Computed values

nonpolar layered hexagonal Al0.67Sc0.33N with its layers held flat and titanium substituting for 8.33% of the cations and carbon for 8.33% of the anions (cell and ions relaxed to zero stress, single Al28Sc16Ti4C4N44 SQS cell) was studied in r²SCAN+rVV10, where its average effective coordination number of Al equals 4.5, its mean bond length at Al sites equals 1.984 Å, its average effective coordination number of Sc equals 4.8, its mean bond length at Sc sites equals 2.120 Å, its average effective coordination number of Ti equals 4.7 and its mean bond length at Ti sites equals 2.027 Å.